Within r2SCAN with semicore states, an O atom (bonded to 1 In and 2 Zn at 1.86 to 2.07 Å) in amorphous In-Zn oxide (In:Zn = 1:1) (defect-free, quenched sample 7) (remark: such values missed their lab check; a learned potential made the glass) is found to have a quadrupole coupling C_Q of ¹⁷O of 5.15 MHz. Within r2SCAN+rVV10, a loss peak (mostly the Ge-H stretch of GeH bonded to three Si) in the infrared difference spectrum (after less before, reacting groups only, field normal to the surface, 20 cm-1 line width) of the step O-H* + HfCl4 → O-HfCl3* + HCl on Si0.5Ge0.5(100), with OH on each dimer's Si and H on its Ge, on alternate sides of the row (1.2 nm² cell) (remark: one random arrangement of the alloy; the product may have lower forms) is found to have a harmonic wavenumber of 2040 cm-1. Within DD-PBE0 on HSE06 geometries, the (Mg_{Al} + Si_{Al}) complex in wurtzite aluminum nitride (space group P6_3mc) (charge +1, spin 1/2, about C1 symmetry, nucleus: Al with 4 N at 1.89 to 1.90 Å, 2.87 Å from the atom with the most spin) (remark: the sign means little, as η is near 1) is found to have a quadrupole coupling eQVzz/h of ²⁷Al of 1.06 MHz. Within DFT-HSE06, the (Au_{Si} + Ge_{Si}) complex in diamond cubic silicon (charge +1, spin 1, about Cs symmetry, nucleus: Si with 3 Si at 2.34 to 2.36 Å and 1 Au at 2.43 Å, 2.43 Å from the atom with the most spin) (remark: the ground state is unsure; the isotropic part lacks core polarization) is found to have a principal ²⁹Si hyperfine value (smallest in size) of -26.6 MHz, a principal ²⁹Si hyperfine value (middle in size) of -27.5 MHz and a principal ²⁹Si hyperfine value (largest in size) of -77.0 MHz. H interstitial in amorphous InGaZnO4 (cooling rate 3 K/ps) (168-atom supercell, sample 6, EF at the CBM, referenced to ½H2) was studied in DD-PBE0 (remark: a learned potential made the glass; the activation energy is too high, to judge by measurements), where its lowest formation energy plus long-range migration barrier (charge +1) equals 0.46 eV. Within DD-PBE0 on HSE06 geometries, Al on Si's site next to Sc on Si's site in 4H-SiC (space group P63mc) (4H polytype, charge -1, spin 1/2, on the hexagonal site of Si and the quasi-cubic site of Si, about Cs symmetry, nucleus: Si with 4 C at 1.83 to 1.88 Å, 1.83 Å from the atom with the most spin, mean of 2 alike) (remark: the isotropic part lacks core polarization) is found to have an isotropic ²⁹Si hyperfine coupling a of 26.3 MHz and an axial ²⁹Si hyperfine coupling b (A∥ = a + 2b) of 0.35 MHz. a-In–Ga–Zn–O with cation ratio In:Ga:Zn = 1:2:1 (in the absence of defects) was studied in LAK ΔSCF on r2SCAN geometries (remark: such values missed their lab check; a learned potential made the glass), where its change in the mean binding-energy difference O 1s less Ga 2p (relative to crystalline β-Ga2O3, mean over 8 quenched samples) equals -0.22 eV, its change in the mean binding-energy difference O 1s less Ga 2p (relative to crystalline β-Ga2O3, lowest of 8 quenched samples) equals -0.27 eV, its change in the mean binding-energy difference O 1s less Ga 2p (relative to crystalline β-Ga2O3, highest of 8 quenched samples) equals -0.16 eV, its scatter (1σ) of the change in the mean binding-energy difference O 1s less Ga 2p (over 8 quenched samples) equals 0.04 eV, its change in the mean binding-energy difference O 1s less In 3d (relative to crystalline In2O3, mean over 8 quenched samples) equals 0.20 eV and its change in the mean binding-energy difference O 1s less In 3d (relative to crystalline In2O3, lowest of 8 quenched samples) equals 0.07 eV. a 3-atom antimony cluster supported on hydroxylated α-Al2O3(0001) bearing 15.3 bridging OH per square nanometre (without surface reaction) was studied in rev-vdW-DF2 (remark: the same calculation in r2SCAN+rVV10 missed its lab check; the flat form isn't level), where its energy of the heaped or upright form less the flat-lying form equals 0.49 eV. CH3O adsorbed on Mo(321) precovered with 1.8 acac per nm² (1.67 nm² cell, acac: acetylacetonate) was studied in rev-vdW-DF2 (remark: this method missed its lab check on clean surfaces; the layer has a lower arrangement that the search missed), where its formation energy (against CH4(g), H2O(g) and H2(g)) equals -0.85 eV. the aqueous cleavage of the Si-B bond of SiH2(OH)-BH3⁻ (a cluster model of boron-doped silicon) by water (helped by NH3) (3 further explicit waters, etchant at 1 mol/L, direct path with no adduct) was studied in LC-ωPBE-D3(BJ)/SMD//B3LYP-D4 (remark: this method missed its lab check), where its Gibbs energy of the reactant complex relative to the separated reactants (25 °C) equals 24.8 kJ/mol, its Gibbs energy of the first transition state relative to the separated reactants (2 H transfers, 25 °C) equals 141.8 kJ/mol, its Gibbs energy of the intermediate relative to the separated reactants (with the bond whole, 25 °C) equals 57.3 kJ/mol, its Gibbs energy of the second transition state relative to the separated reactants (Si-O forms, Si-B breaks and 2 H transfers, 25 °C) equals 72.5 kJ/mol and its Gibbs energy of the product complex relative to the separated reactants (25 °C) equals -66.6 kJ/mol. Within LAK on r2SCAN geometries, an O atom (bonded to 3 Ga; 2.48 Å from the defect) at an O vacancy holding one H (charge -1; as H on metal; the missing O was bonded to 3 Ga; nearest metals Ga at 2.0 Å, Ga at 2.0 Å, Ga at 2.6 Å, Ga at 2.7 Å and Ga at 3.0 Å) in a-Ga2O3 (remark: such values missed their lab check; a learned potential made the glass; metals trap two of the electrons) is found to have a quadrupole coupling C_Q of ¹⁷O of 4.38 MHz. The reaction H2 → H* + H* (dissociative adsorption) on clean buckled-dimer Ge(100)-p(2×2) (surface supercell of 1.28 nm²) was studied in r2SCAN+rVV10, where its length of the new H-Ge bond in the product (shorter of two) equals 1.54 Å and its length of the new H-Ge bond in the product (longer of two) equals 1.55 Å. Within rev-vdW-DF2, an ordered monolayer of the alkyne C20H38 (R-C≡CH → RCC* + ½ H2, R = octadecyl) on adsorbate-free NiAl(110) (3.46 × 10¹⁴ molecules/cm², 2 per cell) (remark: this kind of calculation missed its lab check; such changes were mostly too negative) is found to have a change in work function on coating of -1.51 eV. Within r2SCAN+rVV10//rev-vdW-DF2, the formation of CH3O* and H* from CH3OH* on the Rh(211) slab with EtCp preadsorbed at a surface density of 1.7 nm⁻² (A = 1.78 nm²) (remark: the same calculation in rev-vdW-DF2 missed its lab check on clean surfaces' barriers; any barrier to entering the layer is left out; the slab's lower magnetic state isn't used) is found to have an energy of the transition state relative to the gas-phase reactant of -0.32 eV. Vanadium (V, which isn't a vacancy) on Ti's site next to a vacancy of Ti in rock-salt TiN (space group Fm-3m) (in the lowest form on its migration path) was studied in DFT-PBEsol (remark: a rival form or path lies close; not checked against measurements), where its lowest principal value of the elastic dipole (positive if it expands the crystal) equals -9.0 eV, its middle principal value of the elastic dipole (positive if it expands the crystal) equals -8.9 eV and its highest principal value of the elastic dipole (positive if it expands the crystal) equals -8.9 eV. As on Mg's site in MgO (space group Fm-3m) (neutral, 1 unpaired electron, 1e20 defects/cm³) was studied in HSE06 (partly with r2SCAN force constants) + T-matrix and Boltzmann transport (remark: the same calculation in r2SCAN missed its lab check; leaves out scattering by the defect's spin or reorientation), where its reduction of the lattice thermal conductivity at 300 K equals 32 % and its added thermal resistivity at 300 K equals 8.4 m K/kW. Within r2SCAN+rVV10, O2 adsorbed on bare TaC(100) (coverage 0.78 per nm², intact) (remark: at best metastable, as a reacted form is lower in r2SCAN+rVV10) is found to have a net Bader charge on the adsorbate of -1.15 e, a work function change on adsorption of 0.54 eV and a magnitude of the adsorbate's Hirshfeld spin moment of 0.00 μB. Within collision-limit rate theory on ωB97M-V//ωB97X-D3(BJ), In(OH)Cl2 + H2O → In(OH)2Cl + HCl (gas-phase protonolysis) (remark: this method missed its lab check on rates; no saddle was found, and the real rate may be far lower) is found to have a log10 of an upper bound on the rate constant in cm³ molecule⁻¹ s⁻¹ (100 °C, high-pressure limit) of -21.0, a log10 of an upper bound on the rate constant in cm³ molecule⁻¹ s⁻¹ (200 °C, high-pressure limit) of -18.6, a log10 of an upper bound on the rate constant in cm³ molecule⁻¹ s⁻¹ (300 °C, high-pressure limit) of -17.0 and a log10 of an upper bound on the rate constant in cm³ molecule⁻¹ s⁻¹ (400 °C, high-pressure limit) of -15.9. Within DFT-r2SCAN, an O atom (bonded to 1 In and 3 Zn; to 2 In and 1 Zn without the defect; 2.48 Å from the defect) at an O vacancy with one H 3.5 Å away (charge -1; as H on metal; the missing O was bonded to 2 In and 1 Zn; the metals nearest to the vacant site are In at 1.6 Å, Zn at 1.7 Å, Zn at 1.8 Å, In at 3.6 Å and Zn at 4.0 Å) in a-In–Ga–Zn–O with cation ratio In:Ga:Zn = 2:1:2 (remark: not checked against measurements; a learned potential made the glass; metals trap two of the electrons, and in HSE06 such forms are almost never as stable as charge +1; without the cell's charged background, about 0.2 eV higher per unit of positive charge; with the core hole its sign may differ) is found to have an initial-state O 1s binding-energy shift (relative to its element's mean in the defect-free film) of -0.42 eV and an initial-state O 1s binding-energy shift (relative to the same atom without the defect) of -0.19 eV. The reaction C=C + HCl → C(Cl)-CH of one molecule with one C=C bond in a-C:H with 36 at.% H (modeled as C96H54) (at one 1.34 Å bond picked for a low transition state, with the attacked C bonded to 3 C, and the double bond's other C to 1 H and 2 C at angles of 119° and 126° to the bond) was studied in r2SCAN on r2SCAN+rVV10 geometries (remark: the same calculation in r2SCAN+rVV10 missed its lab check on reaction energies; the glass is a bond-switching model), where its reaction energy (from the free gas and the empty glass, negative if favourable) equals -0.26 eV. Within transition-state theory with Eckart tunneling on CCSD(T)//ωB97X-D3(BJ), the vapor-phase conversion of MoBr4 into MoH(CH3)Br4 via CH4 oxidative addition (remark: the same calculation in ωB97M-V missed its lab check on rates; needs a change of spin, so may be far slower; may be far slower at low pressure; its basis overbinds saddles with such heavy atoms, so the barrier is probably too low) is found to have a log10 of the rate constant in cm³ molecule⁻¹ s⁻¹ (100 °C, singlet path, high-pressure limit) of -40.3, a log10 of the rate constant in cm³ molecule⁻¹ s⁻¹ (200 °C, singlet path, high-pressure limit) of -34.5, a log10 of the rate constant in cm³ molecule⁻¹ s⁻¹ (300 °C, singlet path, high-pressure limit) of -30.6 and a log10 of the rate constant in cm³ molecule⁻¹ s⁻¹ (400 °C, singlet path, high-pressure limit) of -27.8. A Zn atom (bonded to 4 O; to 5 O without the defect; 2.68 Å from the defect) at an O vacancy holding one H (charge +1; as H on metal; the missing O was bonded to 3 In and 2 Zn; nearest metals Zn at 1.9 Å, In at 2.1 Å, In at 2.5 Å, In at 2.7 Å and Zn at 2.7 Å) in amorphous In-Zn-O with In:Zn = 1:2 was studied in DFT-r2SCAN (remark: such values missed their lab check; a learned potential made the glass), where its quadrupole coupling C_Q of ⁶⁷Zn equals 9.9 MHz and its field-gradient asymmetry η equals 0.46. the third transition state in the aqueous oxidation of the Si-Si bond of Si(SiH3)F2-SiH3 (a cluster model of silicon) by HO2⁻ (1 further explicit water, etchant at 1 mol/L, multistep oxidation; at this point: Si-O forms and Si-O breaks) was studied in ωB97M-V/SMD//B3LYP-D4, where its Si-Si Wiberg bond order (bond to the leaving group) equals 0.88, its intrinsic atomic orbital charge on the central Si equals 1.12 e, its intrinsic atomic orbital charge on the leaving Si equals 0.47 e and its Si-O Wiberg bond order (forming bond) equals 0.10. MgZnO2 (Pmc21) with Mo on 6.25% of the Mg sites (1.3×10²¹ cm⁻³) (ordered alloy, periodic array of neutral dopants, at the undoped r2SCAN lattice, site symmetry 1, no spin-orbit coupling) was studied in LAK on r2SCAN geometries (remark: not checked against measurements; another form is close in energy, and other methods may prefer it), where its mean energy of the minority-spin Mo d level in the conduction band (above the valence band edge) equals 5.08 eV, its bottom of the minority-spin Mo d level in the conduction band (above the valence band edge) equals 4.49 eV, its top of the minority-spin Mo d level in the conduction band (above the valence band edge) equals 6.35 eV, its filling of the minority-spin Mo d level in the conduction band equals 0.0 % and its share on Mo of the minority-spin Mo d level in the conduction band equals 63 %.